First-principles data

PET-OMAD-S (machine-learned potential) gives Ta4GeC2P [P-6m2] a mean atomic volume of 13.6 A^3/atom.
PBEsol+D3(BJ) gives CaMgSe2 [P-4m2] a mean atomic volume of 29.5 A^3/atom.